Simulation summary

Calculations on a single Mn adatom on Au(100) with transition-state theory on PBEsol with r²SCAN+rVV10's prefactor (remark: the same calculation in r2SCAN+rVV10 missed its lab check on barriers; the prefactor is assumed, and may be tenfold off) yield a per-path rate constant for adatom exchange with a surface atom at 25 °C of 1.3e+08 s⁻¹, a per-path rate constant for adatom exchange with a surface atom at 100 °C of 1e+09 s⁻¹, a per-path rate constant for adatom exchange with a surface atom at 250 °C of 1.1e+10 s⁻¹ and a per-path rate constant for adatom exchange with a surface atom at 400 °C of 4.2e+10 s⁻¹.
Calculations on Mg/Pd(100) (single adatom) with transition-state theory on r²SCAN+rVV10 with PBEsol's prefactor (remark: this method missed its lab check on barriers; the slab's magnetism may be an artefact; the prefactor is assumed, and may be tenfold off) yield a per-path rate constant for adatom exchange with a surface atom at 25 °C of 7e-07 s⁻¹, a per-path rate constant for adatom exchange with a surface atom at 100 °C of 0.0044 s⁻¹, a per-path rate constant for adatom exchange with a surface atom at 250 °C of 92 s⁻¹ and a per-path rate constant for adatom exchange with a surface atom at 400 °C of 23000 s⁻¹.
Calculations on Nb/Al(100) (single adatom) with transition-state theory on RPBE (remark: the same calculation in r2SCAN+rVV10 missed its lab check on barriers; the adatom is metastable, as it's lower once it enters or rearranges the surface; functionals disagree on its spin; the prefactor is assumed, and may be tenfold off) yield a per-path rate constant for adatom exchange with a surface atom at 25 °C of 2.4e+10 s⁻¹, a per-path rate constant for adatom exchange with a surface atom at 100 °C of 9.1e+10 s⁻¹ and a per-path rate constant for adatom exchange with a surface atom at 250 °C of 4.6e+11 s⁻¹.
Calculations on a single Ru adatom on a coherently strained Co bilayer on a substrate of Rh(111) with transition-state theory on r²SCAN+rVV10 with PBEsol's prefactor (remark: not checked against measurements; the search for paths was incomplete; a lower site may have been missed; it's partly embedded in the top layer; functionals disagree on its spin; the added element's arrangement is assumed; the prefactor is assumed, and may be tenfold off) yield a per-path rate constant for adatom exchange with a surface atom at 25 °C of 9200 s⁻¹, a per-path rate constant for adatom exchange with a surface atom at 100 °C of 500000 s⁻¹, a per-path rate constant for adatom exchange with a surface atom at 250 °C of 4.7e+07 s⁻¹ and a per-path rate constant for adatom exchange with a surface atom at 400 °C of 5.8e+08 s⁻¹.
With transition-state theory on r²SCAN+rVV10 with PBEsol's prefactor, we obtain for a single Al adatom on W(211) (remark: this method missed its lab check on barriers; the program warned about an electronic state; the slab's magnetism may be an artefact; the prefactor is assumed, and may be tenfold off) a per-path rate constant for adatom exchange with a surface atom at 25 °C of 9.1e-29 s⁻¹, a per-path rate constant for adatom exchange with a surface atom at 100 °C of 1.4e-20 s⁻¹, a per-path rate constant for adatom exchange with a surface atom at 250 °C of 2.9e-11 s⁻¹ and a per-path rate constant for adatom exchange with a surface atom at 400 °C of 4.2e-06 s⁻¹.
Calculations on a single Os adatom on Cu(110) with transition-state theory on RPBE (remark: the same calculation in r2SCAN+rVV10 missed its lab check on barriers; the adatom is metastable, as it's lower once it enters or rearranges the surface; the prefactor is assumed, and may be tenfold off) yield a per-path rate constant for adatom exchange with a surface atom at 25 °C of 1.6e+09 s⁻¹, a per-path rate constant for adatom exchange with a surface atom at 100 °C of 1.1e+10 s⁻¹, a per-path rate constant for adatom exchange with a surface atom at 250 °C of 9.9e+10 s⁻¹ and a per-path rate constant for adatom exchange with a surface atom at 400 °C of 3.6e+11 s⁻¹.
With transition-state theory on PBEsol, we obtain for a single Mo adatom on Ta(110) with Ni in a quarter of its top layer (remark: not checked against measurements; the added element's arrangement is assumed; the prefactor is assumed, and may be tenfold off) a per-path rate constant for adatom exchange with a surface atom at 25 °C of 2.5e+08 s⁻¹, a per-path rate constant for adatom exchange with a surface atom at 100 °C of 1.8e+09 s⁻¹, a per-path rate constant for adatom exchange with a surface atom at 250 °C of 1.7e+10 s⁻¹ and a per-path rate constant for adatom exchange with a surface atom at 400 °C of 5.8e+10 s⁻¹.
With transition-state theory on RPBE, we obtain for Pb/Fe(100) (single adatom) (remark: the same calculation in r2SCAN+rVV10 missed its lab check on barriers; the prefactor is assumed, and may be tenfold off) a per-path rate constant for adatom exchange with a surface atom at 25 °C of 0.10 s⁻¹, a per-path rate constant for adatom exchange with a surface atom at 100 °C of 51 s⁻¹, a per-path rate constant for adatom exchange with a surface atom at 250 °C of 61000 s⁻¹ and a per-path rate constant for adatom exchange with a surface atom at 400 °C of 3e+06 s⁻¹.
With transition-state theory on PBEsol, we obtain for Si/Mo(100) (single adatom) (remark: the same calculation in r2SCAN+rVV10 missed its lab check on barriers; the prefactor is assumed, and may be tenfold off) a per-path rate constant for adatom exchange with a surface atom at 25 °C of 7.9e-20 s⁻¹, a per-path rate constant for adatom exchange with a surface atom at 100 °C of 2.1e-13 s⁻¹, a per-path rate constant for adatom exchange with a surface atom at 250 °C of 4.6e-06 s⁻¹ and a per-path rate constant for adatom exchange with a surface atom at 400 °C of 0.053 s⁻¹.